Calculated properties

| Compound | Space group | Case | Functional | Remark | Result |
|---|---|---|---|---|---|
| Cs₄KCuO₂Te | P4/mmm | - | DFT-HSE06 | - | a-axis length 6.047 angstrom; c lattice constant 8.977 angstrom; theoretical density 4.015 g/cm3; ⟨d_NN⟩ 2.680 angstrom; mean interatomic distance between tellurium and its 12 nearest neighbouring atoms 4.006 angstrom |
| Ca₆InO₈ | Fm3̄m | neutral B interstitial, pure-element reservoirs, 30-atom supercell | r²SCAN+SOC | doubtful: it includes the strain energy of another functional's geometry | defect formation energy -5.12 eV |
| Mo2RuTe4 | P-1 | (010) surface, 13.9 Å film | HSEsol | - | calculated band-gap energy 0.71 eV |
| Ni3Cu | C2/m | - | DFT-PBEsol | - | cell volume per atom 10.6 Å³ per atom |
| TiRh2Si | I4/mmm | neutral Si vacancy, 32-atom cell | DFT-PBEsol | - | mean density of states in a window of roughly ±0.4 eV centred on E_F 0.407 states/eV per atom |
| BaPd₂Al₃ | Cmcm | - | mBEEF | - | mean density of states in a window of roughly ±0.4 eV centred on E_F 0.424 states/eV per atom |
| Y₂ScAlN₄ | I4̄ | Ge dopant on an Al site, 1 of 4 replaced | DFT-PBEsol | doubtful: the moment doesn't fit the electron count, so bands are partly filled on this k-mesh | total spin magnetic moment of the cell 0.676 μB; largest on-site spin moment 0.028 μB |
| RbMnP | P4/nmm | (100) surface, 13.4 Å film | DFT-HSE06 | doubtful: it includes the strain energy of another functional's geometry | specific surface energy 0.40 J/m² |
| Mg₂SeTe | R3m | (112̄0) facet, 15.3 Å thick | revTPSS | - | CBM depth below vacuum 3.32 eV |
| Cs₄IrS₄ | C2/m | - | DFT (LDA) | not the ground state | calculated band-gap energy 0.00 eV |
| EuFeO₃ | Pnma | (100) facet, 5.3 Å thick | DFT-PBEsol | not the ground state | mean density of states in a window of roughly ±0.2 eV centred on E_F 1.456 states/eV per atom; degree of spin polarisation around E_F 73.13 %; largest on-site spin moment 6.342 μB |
| LaFeAl₄ | Pmma | Zn dopant on an Al site (next to 6 Al, 2 Fe and 4 La), 1 of 16 replaced | DFT-HSE06 | - | mean density of states in a window of roughly ±0.4 eV centred on E_F 0.414 states/eV per atom |
| FeCo₂PtNi₄ | P4mm | neutral antisite Ni on the Co sublattice, calculated in a cell of 32 atoms | DFT-r2SCAN | - | mean radial shift ⟨Δr⟩ of the defect's first neighbours (negative if inward) 0.001 angstrom; greatest distance moved by any host atom 0.021 angstrom |
| trirutile-type nickel tantalate | - | In dopant on a Ta site, 1 of 8 replaced | DFT-PBEsol | - | calculated E_LUMO − E_HOMO 0.000 eV |
| wolframite-type NiMoO4 | P2/c | Bi substituting for Mo, 1 in 8 | SOGGA | not the ground state; doubtful: it includes the strain energy of another functional's geometry | energy of substitution 5.14 eV |
| Ti2NbB4 | Immm | - | DFT-HSE06 | - | mean density of states in a window of roughly ±0.4 eV centred on E_F 0.213 states/eV per atom |
| VO2 | I4/m | (100) surface, 15.0 Å film | DFT-r2SCAN | - | ⟨d_NN⟩ 1.840 angstrom; film thickness (nucleus to nucleus) 14.39 angstrom; shortest interatomic contact 1.739 angstrom |
| Sc4SbS3 | P63/mmc | neutral Sc-on-Sb antisite, 48-atom cell | r²SCAN+D3(BJ)-ATM | - | mean density of states in a window of roughly ±0.4 eV centred on E_F 0.504 states/eV per atom |
| Cs₂As₃ | Fmmm | Si dopant on an As site (site 2 of 2), 1 of 18 replaced | DFT-HSE06 | - | a-axis length 9.876 angstrom; b lattice parameter 10.47 angstrom; c lattice constant 15.95 angstrom; average distance from the dopant site to its 2 nearest neighbors 2.303 angstrom; volume change per atom 0.198 % |
| BaMgAu2 | R-3m | - | DFT-r2SCAN | - | cell volume per atom 27.0 Å³ per atom |
| YIrZn | Cmcm | Pd dopant on an Ir site, 1 of 12 replaced | DFT-HSE06 | - | mean density of states in a window of roughly ±0.4 eV centred on E_F 0.384 states/eV per atom |
| D024 TiPt3 | P63/mmc | Si substituting for Pt (site 2 of 2), 1 in 24 | MACE-MPA-0 (machine-learned potential) | - | energy of substitution 0.36 eV |
| La3GeN | P4/mbm | - | r²SCAN+rVV10+SOC | - | formation enthalpy -1.08 eV/atom |
| Li₂VGeO₅ | P4/nmm | Mg dopant on a Li site, 25% Mg doping | r²SCAN+D3(BJ) | - | total spin magnetic moment of the cell 3 μB; largest on-site spin moment 1.168 μB |
| strontium zirconate (SrZrO₃) | C2/c | (001) facet, 8.3 Å thick | DFT-HSE06 | - | CBM depth below vacuum 1.82 eV |
| AlIn₃NPAs₂ | Pmm2 | - | DFT-HSE06 | doubtful: it includes the strain energy of another functional's geometry | formation enthalpy -0.24 eV/atom |
| Nb₄B₂SnGe | P6̄m2 | (112̄0) facet, 6.5 Å thick | DFT-PBEsol | - | mean density of states in a window of roughly ±0.2 eV centred on E_F 0.657 states/eV per atom |
| ZrMoO4 | Cmmm | - | DFT-r2SCAN | - | a-axis length 6.709 angstrom; b lattice parameter 6.742 angstrom; c lattice constant 3.229 angstrom |
| SrCuBiSe₃ | P2₁/m | (010) facet, 6.1 Å thick | DFT-HSE06 | - | ⟨d_NN⟩ 2.616 angstrom; film thickness (nucleus to nucleus) 4.740 angstrom; shortest interatomic contact 2.380 angstrom |
| VCrPt₆ | P4/mmm | - | SCAN+rVV10 | doubtful: it includes the strain energy of another functional's geometry | formation energy referenced to the Pm3̄m phases of VPt₃ and CrPt₃ -17.93 meV atom⁻¹ |
| CaCu₂Zn₂ | I4/mmm | Ga dopant on a Zn site, 1 of 10 replaced | vdW-DF | - | mean density of states in a window of roughly ±0.4 eV centred on E_F 0.446 states/eV per atom |
| InGaZnO4 | R3m | Co substituting for Ga, 1 in 4 | vdW-DF2 | doubtful: it includes the strain energy of another functional's geometry | energy of substitution 2.02 eV |